third transition state (TS3) in the aqueous hydrolysis of the Si-N bond of the SiF₃-NHSiH₃ cluster model of silicon nitride, 4 further explicit waters, in pure water, associative path; at this point: H transfer
functional: ωB97M-V/SMD//B3LYP-D4
Wiberg bond index of the Si–N bond to the leaving group: 0.61
IAO charge on the central Si atom: 1.98 e
IAO atomic charge on the departing N atom: -1.08 e

the intermediate in the aqueous cleavage of the Si-N bond of Si(NH2)3-NH2 (a cluster model of silicon nitride) by H3PO4, 6 further explicit waters, etchant at 1 mol/L, associative path; at this point: adduct
functional: ωB97M-V/SMD//B3LYP-D4
Wiberg bond index of the Si–N bond to the leaving group: 0.48
IAO charge on the central Si atom: 1.74 e
IAO atomic charge on the departing N atom: -0.77 e
Si-O WBO (newly formed bond): 0.63

TS3 structure on the aqueous-phase pathway for Si–N scission of SiF₃-N(CH₃)SiH₃ (a molecular model of SiCN) by the OH⁻ anion, 3 further explicit waters, etchant at 1 mol/L, associative path; at this point: H transfer
functional: ωB97M-V/SMD//B3LYP-D4
Wiberg bond index of the Si–N bond to the leaving group: 0.39
IAO charge on the central Si atom: 1.97 e
IAO atomic charge on the departing N atom: -0.80 e

second saddle point along the reaction path for Si–N bond rupture by H₃PO₄ in water-solvated SiF₃-N(CH₃)SiH₃ (cluster model for SiCN), 3 further explicit waters, etchant at 1 mol/L, associative path; at this point: H transfer
functional: ωB97M-V/SMD//B3LYP-D4
Wiberg bond index of the Si–N bond to the leaving group: 0.63
IAO charge on the central Si atom: 1.98 e
IAO atomic charge on the departing N atom: -0.93 e

second intermediate of the Si(NH₂)₂(OH)–NHSiH₃ cluster (modelling silicon nitride) during acid hydrolysis of its Si–N bond with H₃O⁺ in water, 1 further explicit water, etchant at 1 mol/L, associative path; at this point: adduct
functional: ωB97M-V/SMD//B3LYP-D4
Wiberg bond index of the Si–N bond to the leaving group: 0.77
IAO charge on the central Si atom: 1.80 e
IAO atomic charge on the departing N atom: -1.19 e

second transition state of the Si-N bond-breaking wet-etch reaction of Si(NH₂)(OH)₂-N(SiH₃)₂ (SiN_x cluster model) with aqueous H₂PO₄⁻, 3 further explicit waters, etchant at 1 mol/L, associative path; at this point: H transfer
functional: ωB97M-V/SMD//B3LYP-D4
Wiberg bond index of the Si–N bond to the leaving group: 0.50
IAO charge on the central Si atom: 1.82 e
IAO atomic charge on the departing N atom: -1.22 e

the second transition state in the aqueous cleavage of the Si-N bond of Si(NHSiH3)F2-NHSiH3 (a cluster model of silicon nitride) by two HF, 3 further explicit waters, etchant at 1 mol/L, its parts already together, associative path; at this point: H transfer
functional: ωB97M-V/SMD//B3LYP-D4
Wiberg bond index of the Si–N bond to the leaving group: 0.63
IAO charge on the central Si atom: 1.91 e
IAO atomic charge on the departing N atom: -1.09 e

the fifth transition state in the aqueous cleavage of the Si-N bond of SiF3-N(SiH3)2 (a cluster model of silicon nitride) by H3PO4, 2 further explicit waters, etchant at 1 mol/L, associative path; at this point: H transfer
functional: ωB97M-V/SMD//B3LYP-D4
Wiberg bond index of the Si–N bond to the leaving group: 0.42
IAO charge on the central Si atom: 1.92 e
IAO atomic charge on the departing N atom: -1.09 e

first TS for cleaving the Si-N bond of Si(NH₂)₂(OH)-NHSiH₃ (silicon nitride cluster) with aqueous F⁻, no further explicit waters, etchant at 1 mol/L, associative path; at this point: Si-F forms
functional: ωB97M-V/SMD//B3LYP-D4
Wiberg bond index of the Si–N bond to the leaving group: 0.71
IAO charge on the central Si atom: 1.78 e
IAO atomic charge on the departing N atom: -1.21 e
Si-F Wiberg bond order (forming bond): 0.18

the first transition state in the aqueous cleavage of the Si-N bond of Si(NH2)(OH)2-NH2 (a cluster model of silicon nitride) by HO2⁻ (keeping its O-O bond), 3 further explicit waters, etchant at 1 mol/L, associative path; at this point: Si-O forms
functional: ωB97M-V/SMD//B3LYP-D4
Wiberg bond index of the Si–N bond to the leaving group: 0.72
IAO charge on the central Si atom: 1.83 e
IAO atomic charge on the departing N atom: -1.02 e
Si-O Wiberg bond order (forming bond): 0.11

the second transition state in the aqueous cleavage of the Si-N bond of Si(NH2)3-NH2 (a cluster model of silicon nitride) by HF2⁻, 6 further explicit waters, etchant at 1 mol/L, associative path; at this point: Si-N breaks
functional: ωB97M-V/SMD//B3LYP-D4
Wiberg bond index of the Si–N bond to the leaving group: 0.07
IAO charge on the central Si atom: 1.85 e
IAO atomic charge on the departing N atom: -0.86 e

first intermediate in the aqueous hydrolysis of the Si-N bond of Si(NH₂)₂(OH)-NHSiH₃ (a cluster model of silicon nitride), 4 further explicit waters, in pure water, associative path; at this point: adduct
functional: ωB97M-V/SMD//B3LYP-D4
Wiberg bond index of the Si–N bond to the leaving group: 0.74
IAO charge on the central Si atom: 1.74 e
IAO atomic charge on the departing N atom: -1.19 e